Calculated properties

Calculations on a (100) slab of monoclinic Mg2Ga2Al3 (C2/m) (thickness t = 9.5 Å) with HSE06 yield a density of states within about 0.2 eV of the Fermi level of 0.209 states/eV per atom.
With r2SCAN+rVV10, we obtain for the (110) surface of Au5Ag4Al (P4/mmm) (4.2 Å film) a calculated band gap of 0.0 eV.